Calculated properties

Within mBEEF, Pt2ZnAl (P4/mmm) is found to have an average DOS within approximately ±0.4 eV of the Fermi level of 0.208 states/eV per atom.
LaSc₂InN (P4/mmm) was studied in DFT-r2SCAN, where its average DOS within approximately ±0.4 eV of the Fermi level equals 0.578 states/eV per atom and its Γ-point frequency of the computational cell's topmost phonon branch equals 439.2 cm^-1.
PdNiAuIn (P1̄) was studied in DFT-r2SCAN (remark: doubtful: the average over energy may be far from the value at the Fermi level itself, and can even change the other way), where its average DOS within approximately ±0.4 eV of the Fermi level equals 0.406 states/eV per atom.
Within HSE06+D3(BJ), Hf₃TaSe₆Te₂ (P2/m) is found to have an average DOS within approximately ±0.4 eV of the Fermi level of 0.229 states/eV per atom.
Within rMS-RPBEl, Mo₆SnGe (Pm3̄) is found to have an average DOS within approximately ±0.4 eV of the Fermi level of 0.518 states/eV per atom.
Within DFT-HSE06, Sc₂VPd₃ (P2/m) is found to have an average DOS within approximately ±0.4 eV of the Fermi level of 0.504 states/eV per atom, a spin polarisation of the electronic states near the Fermi level of 4.16 % and a max. atomic spin moment ms of 2.673 μB.
Within AM05, Au6LiAgZn4 (I4/mmm) is found to have an average DOS within approximately ±0.4 eV of the Fermi level of 0.258 states/eV per atom.
Within DFT-PBEsol, NiPd₃Si₈ (Pm3̄m) is found to have an average DOS within approximately ±0.4 eV of the Fermi level of 0.324 states/eV per atom.
Within rVV10, TiMo3S2Se6 (P3m1) is found to have an average DOS within approximately ±0.4 eV of the Fermi level of 0.171 states/eV per atom.
Within rVV10, SnGe₂Sb₂Te₆ (R3m) (pressurized to 4 GPa) is found to have an average DOS within approximately ±0.4 eV of the Fermi level of 0.273 states/eV per atom.
Within DFT-HSE06, Co2RhNi3Mg6 (Immm) (+1% biaxial strain in the (001) plane) is found to have an average DOS within approximately ±0.4 eV of the Fermi level of 0.363 states/eV per atom, an E_strained − E_unstrained of 1.528 meV per atom and a mean biaxial stress (tension positive) of 1.926 GPa.
Within DFT-PBEsol, MnIr3 (P4/mmm) (+2.25% biaxial strain in the (110) plane) (remark: not the ground state) is found to have an average DOS within approximately ±0.4 eV of the Fermi level of 1.037 states/eV per atom, a Γ-point frequency of the computational cell's topmost phonon branch of 235.2 cm^-1, a max. atomic spin moment ms of 2.579 μB, an E_strained − E_unstrained of 28.02 meV per atom and a mean biaxial stress (tension positive) of 14.02 GPa.